Calculated properties

[hybrid DFT (HSE06)] Ir2CdGa (space group Fm-3m): electronic DOS in a window of about ±0.2 eV centered on the Fermi energy = 0.204 states/eV per atom, average Fermi velocity = 11.71 10⁵ m/s
[optB88-vdW] La2Mg5Zn3 (space group C2): electronic DOS in a window of about ±0.2 eV centered on the Fermi energy = 0.835 states/eV per atom
[WC] V2Pt6B (space group Fm-3m): electronic DOS in a window of about ±0.2 eV centered on the Fermi energy = 0.979 states/eV per atom, spin polarisation of the electronic states near the Fermi level = 96.29 %, largest single-site spin moment (m_max) = 2.185 μB
[mBEEF] Cd₃Zn₂Se₃Te₂ (space group R3m), at 1 GPa: electronic DOS in a window of about ±0.2 eV centered on the Fermi energy = 0.227 states/eV per atom
[hybrid DFT (HSE06)] YGe₂ (space group I4₁/amd), -2% biaxial strain in the (001) plane: electronic DOS in a window of about ±0.2 eV centered on the Fermi energy = 0.321 states/eV per atom, strain energy per atom = 8.709 meV per atom, average in-plane stress (tensile positive) = -3.281 GPa
[DFT (PBEsol)] Li2PbPH (space group Cmcm): electronic DOS in a window of about ±0.2 eV centered on the Fermi energy = 0.176 states/eV per atom
[optB88-vdW] Zr2NbSb (space group P4/mmm): electronic DOS in a window of about ±0.2 eV centered on the Fermi energy = 0.627 states/eV per atom, average Fermi velocity = 3.950 10⁵ m/s
[DFT (LDA)] Mo (molybdenum), -2.25% biaxial strain in the (111) plane: electronic DOS in a window of about ±0.2 eV centered on the Fermi energy = 0.625 states/eV per atom, average Fermi velocity = 8.020 10⁵ m/s
[hybrid DFT (HSE06)] LaTi₂B₂ (space group I4/mmm): electronic DOS in a window of about ±0.2 eV centered on the Fermi energy = 0.311 states/eV per atom
[DFT (PBEsol)] W₃Pt (space group Pm-3n), on the lattice of V3Pt (remark: doubtful): electronic DOS in a window of about ±0.2 eV centered on the Fermi energy = 0.785 states/eV per atom
[LDA (VWN)] VZrS₂Se₂ (space group P-3m1) (remark: doubtful: the average over energy may be far from the value at the Fermi level itself, and can even change the other way): electronic DOS in a window of about ±0.2 eV centered on the Fermi energy = 0.381 states/eV per atom, spin polarisation of the electronic states near the Fermi level = 32.38 %
[DFT (PBEsol)] D022 TaPd3 (space group I4/mmm), +2.4% uniaxial strain along [100], other dimensions held: electronic DOS in a window of about ±0.2 eV centered on the Fermi energy = 0.373 states/eV per atom, average Fermi velocity = 5.137 10⁵ m/s, strain energy per atom = 7.889 meV per atom, uniaxial stress (tension positive) = 7.259 GPa
[MS-B86bl] YNiAlGa (space group Cmc2₁): electronic DOS in a window of about ±0.2 eV centered on the Fermi energy = 0.401 states/eV per atom
[DFT (PBEsol)] MnAu4Zn3 (space group I4/mmm): electronic DOS in a window of about ±0.2 eV centered on the Fermi energy = 0.271 states/eV per atom, spin polarisation of the electronic states near the Fermi level = -1.93 %, largest single-site spin moment (m_max) = 3.767 μB, magnetocrystalline anisotropy energy (positive for an easy axis) = -0.223 meV per atom, Ku = -2.318 MJ/m³, orbital magnetic moment μL of the most magnetic species = -0.015 μB
[DFT (r2SCAN)] Ti₂Rh₄Ni₂B (space group I4/mmm), -1% uniaxial strain along [110]: electronic DOS in a window of about ±0.2 eV centered on the Fermi energy = 0.628 states/eV per atom, strain energy per atom = 0.841 meV per atom, uniaxial stress (tension positive) = -2.273 GPa
[AM05] Ti₄PdCu (space group P4/mmm): electronic DOS in a window of about ±0.2 eV centered on the Fermi energy = 0.572 states/eV per atom